r2SCAN predicts that Sc2VZnN in P4/mmm has a N(E) within ~0.2 eV of E_F of 0.424 states/eV per atom, a spin polarization near the Fermi level of -24.11 %, a maximum spin magnetic moment on a single atom of 1.433 Bohr magnetons, an orientationally averaged unscreened plasma frequency of 2.462 eV, an in-plane Drude plasma frequency of 2.156 eV and a Drude plasma energy ħω_p along the c axis of 2.980 eV.
PBEsol+SOC gives HfFe4Pd in F-43m a N(E) within ~0.2 eV of E_F of 0.959 states/eV per atom, a maximum spin magnetic moment on a single atom of 2.130 Bohr magnetons and a highest atom-resolved orbital moment m_L in absolute value of 0.061 Bohr magnetons.